a single Ni_Si substitution 0.3 Å below the Si-terminated (021) surface of C49-TiSi<sub>2</sub> (cell axes ordered a < c < b) was studied in rev-vdW-DF2 (remark: the real surface would probably be partly covered by its own adatoms), where its height of the nickel atom over the uppermost atoms of the pristine surface equals -0.64 Å, its off-center displacement of Ni equals 0.71 Å, its distance between Ni and the closest Si atom equals 2.44 Å, its distance between Ni and the closest Ti atom equals 2.46 Å, its Bader charge of the nickel atom equals -0.46 e and its maximal displacement magnitude among host atoms equals 0.29 Å.

Within hybrid DFT (HSE06), C on P's site next to P on In's site in zinc-blende InP [F-43m] (charge 0, spin 1/2, about Cs symmetry, nucleus: P with 1 C at 1.79 Å and 2 P at 2.37 to 2.38 Å, part of the defect, 2.6 Å from the atom with the most spin) (remark: the isotropic part lacks core polarization) is found to have an A<sub>iso</sub>(³¹P) of 2305 MHz and an anisotropic part of the ³¹P hyperfine tensor, (A∥ − a<sub>iso</sub>)/2 of 42.0 MHz.

Within DFT (PBEsol), the band of the rock of CH3 bonded to O (6 modes per cell) at the reacting site after the step O-H* + Si(nPr)(OMe)3 → O-Si(OMe)3* + C3H8 on α-cristobalite SiO2(101) with 4.9 single silanols per nm² (1.6 nm² cell) (remark: not checked against measurements; the product may have lower forms) is found to have an IR intensity per cell with the field normal to the surface of 73 km/mol.

An ordered monolayer of the alkyne C8H6 (Ge-H* + R-C≡CH → Ge-CH=CHR*, R = phenyl) on H-terminated Ge(111) (one H per surface Ge atom) (packing density 3.61 molecules/nm², 2 per supercell) was studied in rev-vdW-DF2 (remark: this kind of calculation missed its lab check; such tilts were far too large), where its average tail tilt angle from the surface normal equals 10 degrees.

An O atom (in C5H7NiO2; bonded to C and Ni; one of 2 alike) of the adsorbed product of the step Si-H* + Ni(acac)2 → Si-Ni(acac)* + Hacac on Si(100)-(2×1), with one H on each dimer atom (coverage 0.85 per nm²) was studied in HSE06 ΔSCF on r²SCAN+rVV10 geometries (remark: not checked against measurements; the product may have lower forms), where its core-level O 1s binding-energy shift (relative to O bonded to C and Ni in gaseous Ni(acac)2) equals -1.30 eV.

Within DFT (r2SCAN), the Mn_Ni substitutional defect at the (111) twin boundary of MnP-type NiSi (with 2.63 solute atoms per square nanometre) is found to have a minimum Mn-Si distance of 2.40 Å, a minimum Mn-Ni distance of 2.66 Å, a Bader partial charge on the Mn solute of 0.43 e, a Δδ<sub>n</sub> (normal expansion, relative to clean GB) of 0.03 Å and a moment on the Mn solute atom of 2.74 μB.

S trapped at a vacancy of Ta in TaSi<sub>2</sub> (tantalum disilicide) [P6<sub>2</sub>22] (S with 5 Si and 1 Ta neighbors) was studied in DFT (r2SCAN), where its net Bader charge of sulfur equals -1.40 e and its Bader atomic volume of sulfur equals 17.4 Å³.

Within HSE06-D3(BJ)//r²SCAN+rVV10, the reaction Cd* + F* + H(Me2amd)(g) → Cd(Me2amd)* + HF(g) (Me2amd = N,N'-dimethylacetamidinate) at a top Cd atom (originally bonded to 7 F) on CdF<sub>2</sub> (111) surface (1.50 nm^2 surface supercell) (remark: not checked against measurements; a state may be metastable) is found to have a reaction energy of ligand uptake of 0.09 eV.

Within r²SCAN+rVV10, H-terminated 4H-SiC(0001) (one H per top Si) with 6.1 H per nm² replaced by I (0.98 nm^2 surface supercell) (remark: on the hexagonally stacked one of this polytype's two terraces; this method missed its lab check on level shifts) is found to have a shift of the vacuum level from the unmodified surface, relative to the potential deep in the slab of 0.28 eV.

Ce on Sn's site in α-SnO [P4/nmm] was studied in DD-RSH-CAM (remark: this charge state isn't settled), where its closest cerium–oxygen distance, charge state +1 equals 2.31 Å and its cerium displacement from the lattice site in the +1 charge state equals 0.06 Å.

the aqueous cleavage of the Ge-Ge bond of GeH2(GeH3)-GeH3 (a cluster model of germanium) by OH⁻ (2 further explicit waters, etchant at 1 mol/L, direct path with no adduct) was studied in LC-ωPBE-D3(BJ)/SMD//B3LYP-D4 (remark: this method missed its lab check; ωB97M-V's barriers for Ge and SiGe are far above those from measured etch rates), where its free energy of activation ΔG<sub>act</sub> (25 °C, max. rise from reactants or any prior minimum) equals 104.0 kJ/mol and its decadic logarithm of the Eyring–Polanyi rate per bond in s⁻¹ at 25 °C with etchant at 1 mol dm⁻³ equals -5.4.

the reaction Ir(MeCp)(cod)* → Ir(MeCp)* + cod* on Ir(111) precovered with 5.6 CO per nm² (1.61 nm² cell, cod: 1,5-cyclooctadiene) was studied in RPBE//rev-vdW-DF2 (remark: a lower path, on which other bonds change too, may exist; DFT didn't follow the whole path; the clean surface's value is doubtful), where its difference in gas-referenced transition-state energy between the covered and clean surfaces (covered − clean) equals 0.84 eV.

aqueous-phase [Cu(CH<sub>2</sub>N<sub>5</sub>)<sub>2</sub>(OH)(H<sub>2</sub>O)<sub>2</sub>]− (square pyramidal, doublet, ligand bound by 2 ring N; ligand, in any protonation state: 5-aminotetrazolate) was studied in ωB97M-V/SMD//B3LYP-D4 with no outer waters, where its IAO partial charge of Cu equals 1.34 e, its mean intrinsic atomic orbital charge per 5-aminotetrazolate ligand equals -0.80 e, its IAO charge per coordinated H2O (avg.) equals 0.00 e, its IAO fragment charge of the hydroxido ligand equals -0.73 e, its charge of the most positive hydrogen atom in the intrinsic atomic orbital basis equals 0.425 e and its unpaired spin population on the Cu atom equals 0.70.

A sodium-for-antimony substitution (Na<sub>Sb</sub>) in stibnite antimony trisulfide (4c site, 6-fold coordinated by sulfur, average site–S distance 2.84 Å) was studied in r²SCAN+rVV10 with HSE06 band edges (remark: a lower state may be missing), where its ε(0/-2) − E<sub>v</sub> equals 0.54 eV and its E<sub>c</sub> − ε(0/-2) equals 1.29 eV.

The reaction N-Si(NCO)3* + NH3 → N-Si(NCO)2(NH2)* + HNCO (co-reactant's ligand exchange; following N-H* + Si(NCO)4 → N-Si(NCO)3* + HNCO; the grafted Si is bonded to one NH of the surface) on β-Si<sub>3</sub>N<sub>4</sub>(0001) slab with 6.0 NH<sub>2</sub> and 6.0 NH surface sites per nm² (slab area 1.50 nm² per cell) was studied in transition-state theory on rev-vdW-DF2//r²SCAN+rVV10 (remark: r2SCAN+rVV10 missed its lab check on barriers; a higher saddle may lie on the way; the products lie above the transition state), where its log10(r/s⁻¹) per free site from the gas at 1 Torr and 100 °C equals -1.2, its log10(r/s⁻¹) per free site from the gas at 1 Torr and 200 °C equals -0.8, its log10(r/s⁻¹) per free site from the gas at 1 Torr and 300 °C equals -0.5, its log10(r/s⁻¹) per free site from the gas at 1 Torr and 400 °C equals -0.2, its lg(k/s⁻¹) for passage over the barrier from the adsorbed state at 100 °C equals 6.0 and its lg(k/s⁻¹) for passage over the barrier from the adsorbed state at 200 °C equals 7.1.

single-layer α-In<sub>2</sub>Se<sub>3</sub>-structured AlInTe<sub>3</sub> with atomic planes Te/Al/Te/In/Te from the bottom up (AbBaC-stacked polar form on the polar form's lattice, the polar form being the one with its fourfold metal below) was studied in DFT (PBEsol) (remark: not checked against measurements; the gap closes away from the polar form, so it's sensitive to the k-mesh), where its ΔE<sub>tot</sub> w.r.t. the polar polymorph equals 2.39 meV per 5-atom cell.

Within HSE06 ΔSCF on r²SCAN+rVV10 geometries, a Cl atom (in ClMoO2; bonded to Mo) of reacted MoO2Cl2 (split into ClHMoO3 (with OH from the slab, with no bond to the surface) and Cl (on Zn)) on hydroxylated wurtzite ZnO(10-10), with 3.0 terminal OH, 3.0 bridging OH and 3.0 H<sub>2</sub>O per nm² of surface (coverage 0.75 × 10¹⁴ cm⁻²) (remark: its lab check passed, but had no case like this; other products may be lower) is found to have a Cl 2p3/2 binding energy (referenced to the vacuum level of the adsorbate-free surface, calibrated to one measured line) of 204.64 eV.

Within RPBE//rev-vdW-DF2, AlCl3 adsorbed on (110)-oriented, Al/Co-terminated CoAl after prior adsorption of 6.6 CO per nm² (slab cell with a surface area of 0.91 nm²) (remark: the same calculation in rev-vdW-DF2 missed its lab check on clean surfaces; the layer rearranges into a higher form than its reference, and a lower one may exist) is found to have an E<sub>ads</sub> (negative if bound) of 0.42 eV.

Within DD-r²SCAN, the vacancy–tungsten complex (Va<sub>Hf</sub>–W<sub>Hf</sub>) in monoclinic hafnium oxide (μ<sub>tot</sub>(q = -1) = 1 μB, μ<sub>tot</sub>(q = -2) = 0 μB) (remark: one charge is never the lowest (negative U); the host also self-traps holes; such barriers missed their lab check, and real ones can be far lower) is found to have a Marcus barrier for valence-band hole capture by the -2 charge state of 0.03 eV.

MoF<sub>6</sub>(ads) → MoF<sub>5</sub>(ads) + F(ads) on Mo(110) at a CO precoverage of 10.7 nm⁻² (cell cross-section 1.12 nm^2) was studied in harmonic transition-state theory on optB88-vdW//rev-vdW-DF2 (remark: the same calculation in rev-vdW-DF2 missed its lab check on clean surfaces' barriers; may be too fast, as any rise to the separated fragments isn't counted), where its 200 °C forward rate constant, log10(k/s⁻¹) equals 9.0, its 300 °C forward rate constant, log10(k/s⁻¹) equals 9.5 and its 400 °C forward rate constant, log10(k/s⁻¹) equals 9.9.

Within hybrid DFT (HSE06), the magnesium–germanium complex (Mg<sub>Al</sub>–Ge<sub>Al</sub>) in wurtzite aluminum nitride [P6<sub>3</sub>mc] (charge +1, spin 1/2, about Cs symmetry, nucleus: Al with 4 N at 1.87 to 1.91 Å, 1.91 Å from the atom with the most spin) (remark: the isotropic part lacks core polarization) is found to have a ²⁷Al Fermi contact coupling A<sub>iso</sub> of -26.9 MHz and an axial part b of the aluminum-27 hyperfine interaction (A∥ = A<sub>iso</sub> + 2b) of 1.16 MHz.

Within DFT (r2SCAN), Mo2C [Pbcn] (ζ-Fe2N-type structure, axes a < c < b, in tension along [100], other stresses relaxed) is found to have a separation of the molybdenum–carbon neighbours most extended by the load at 0% applied tensile strain of 2.104 Å, a separation of the molybdenum–carbon neighbours most extended by the load at 1% applied tensile strain of 2.106 Å, a separation of the molybdenum–carbon neighbours most extended by the load at 2.5% applied tensile strain of 2.111 Å, a separation of the molybdenum–carbon neighbours most extended by the load at 5% applied tensile strain of 2.119 Å, a separation of the molybdenum–carbon neighbours most extended by the load at 7.5% applied tensile strain of 2.128 Å and a separation of the molybdenum–carbon neighbours most extended by the load at 10% applied tensile strain of 2.138 Å.

An added Al atom in NbB<sub>2</sub> (niobium diboride) [P6/mmm] (in a B site, the original B pushed off it) was studied in DFT (r2SCAN), where its atomic magnetic moment of aluminum equals 0 μB, its relaxation volume ΔV<sub>rel</sub> equals 21.0 Å³, its minimum Al-B distance equals 2.00 Å and its minimum Al-Nb distance equals 2.60 Å.

The vacancy–oxygen complex (Va<sub>Al</sub>–O<sub>As</sub>) in B3 aluminum arsenide (global-minimum configuration found for each charge state) was studied in DFT (r2SCAN) (remark: not checked against measurements), where its V<sub>rel</sub> (q = -2, E<sub>F</sub> = VBM) equals -33.3 Å³, its relaxation volume (charge state -2, electron reservoir at the CBM) equals -27.0 Å³, its formation energy shift per percent of tensile biaxial (001) strain, q = -2, at E<sub>F</sub> = E<sub>V</sub> equals 165 meV/%, its strain derivative of the defect formation energy for uniaxial stress along [110] (tensile strain positive), charge state -2, E<sub>F</sub> at the VBM, minimum over defect orientations equals 52 meV/% and its maximum strain derivative of the defect formation energy over orientations, uniaxial tension along [110], charge state -2, Fermi level at the VBM equals 111 meV/%.